non-crystalline InGaZnO4, O atom (bonded to 2 Ga and 1 Zn; 2.77 Å from the defect) at an O vacancy holding one H (charge -1; as H on metal; the missing O was bonded to 1 Ga and 2 Zn; nearest metals Zn at 1.9 Å, Ga at 2.0 Å, Zn at 2.1 Å, Ga at 2.6 Å and Zn at 2.9 Å)
functional: DFT-r2SCAN
remark: such values missed their lab check; a learned potential made the glass; metals trap two of the electrons, and in HSE06 such forms are almost never as stable as charge +1; includes a lasting rearrangement of the glass
¹⁷O quadrupole coupling C_Q (eQV_zz/h): 5.25 MHz
η (EFG): 0.40